Simulation summary

| Compound | Symmetry | Case | Functional | Remark | Ionization energy [eV] |
|---|---|---|---|---|---|
| Al3PAs2 | Imm2 | (010) surface, 11.9 Å film | PBE0@PBE | - | 6.19 |
| CaMg5Se6 (calcium magnesium selenide) | C2/m, no. 12 | (010) surface plane, 17.6-Å-thick slab | r²SCAN | - | 5.24 |
| CuBiO2 (copper bismuth oxide) | C2/m, no. 12 | (010) surface plane, 3.6-Å-thick slab | AM05 | - | 4.58 |
| AlIn2NP2(010) | Imm2, no. 44 | 9.8-Å-thick slab | r²SCAN+D3(BJ) | - | 4.63 |
| LiHTe(110) | Pmc21, no. 26 | 11.2-Å-thick slab | r²SCAN+D4 | - | 5.17 |
| Hg2CdSeTe2(010) | Cmc21, no. 36 | 11.7-Å-thick slab | GGA-PBEsol | - | 5.10 |
| Y2Ge3N4O3(100) | P-421m, no. 113 | 7.8-Å-thick slab | HSEsol | - | 5.28 |
| PdSnSe4 (palladium tin selenide) | - | neutral Se vacancy (VSe) (next to 2 Pd and 1 Sn) in a sheet, 36-site supercell | HSEsol | doubtful | 5.87 |
| ordered FrBr0.4I0.6(110) | C2/m, no. 12 | 20.3-Å-thick slab | GGA-PBEsol | - | 5.14 |
| BaV2F6 | P-31m | (11-20) surface, 11.0 Å film | GGA-PBEsol | not the ground state | 2.85 |
| BaSn2O3 | Imma | (001) surface, 5.1 Å film | HSE12 | - | 4.88 |
| Mo4S5Se2Te | - | neutral antisite Te on the Se sublattice (TeSe) (site 2 of 2) in a sheet, 36-site supercell | HSE | doubtful | 5.62 |
| CoSb2O3Br2 | - | 2D form | BEEF-vdW | - | 5.71 |
| CaSb2F12 | - | sheet | r²SCAN | - | 11.32 |
| InBiSb2Te6 | - | 2D form | HSE12 | doubtful | 5.45 |
| GaAl2Sb3 | Cc | (010) surface, 19.5 Å film | r²SCAN | - | 4.94 |
| ZrSnTe4 | Cmc21 | sheet, 1 layer | DFT-LDA | - | 4.79 |
| InZnAsSe(11-20) | R3m, no. 160 | 16.7-Å-thick slab | rVV10 | - | 5.19 |
| Al3GaN2P2(010) | Cm, no. 8 | 5.2-Å-thick slab | HSE | - | 5.83 |
| Cd3S2Se(010) | Fdd2, no. 43 | 18.8-Å-thick slab | DFT-LDA | - | 5.91 |
| Hf2ZrSn2S10 (hafnium zirconium tin sulfide) | Cm, no. 8 | 2D form, 2 ML | r²SCAN+rVV10 | - | 6.89 |
| ZrTeS4 | - | neutral antisite Zr on the Te sublattice (ZrTe) in a sheet, 36-site supercell | TM | - | 6.23 |
| CoAs2O6 | P-31m | (10-11) surface, 12.1 Å film | HISS | not the ground state | 9.39 |
| Ag2GeSSe2 | Cmc21 | (010) surface, 3.6 Å film | r²SCAN | - | 5.51 |
| ordered Si0.5Ge0.5(001) | P4122, no. 91 | 4.2-Å-thick slab passivated with hydrogen | optB86b-vdW | - | 5.60 |
| CdPb2SeTe2(110) | C2/m, no. 12 | 8.3-Å-thick slab | vdW-DF3-opt2 | - | 4.98 |
| LaHCl2 | R3m, no. 160 | 2D form, 1L | mTASK | - | 8.30 |
| MgGeF4 | P1, no. 1 | 2D form, 1L | DFT-LDA | - | 7.31 |
| CaHI (calcium hydride iodide) | P4/nmm, no. 129 | 2D form, 1L | HSE06+D3 | - | 7.14 |
| BaCuSF (barium copper sulfide fluoride) | - | (100) thin film, approx. thickness 8 Å, H instead of the outermost F | HSE | - | 4.35 |
| Na3VBr6 (sodium vanadium bromide) | C2, no. 5 | (100) surface plane, 6.7-Å-thick slab | r²SCAN | doubtful: the cells may differ in a second way, such as a distortion that only some of them made, so their differences needn't come from the stated change | 6.05 |
| YAgSe2 (yttrium silver selenide) | P-421m, no. 113 | (100) surface plane, 6.6-Å-thick slab | r²SCAN | - | 6.43 |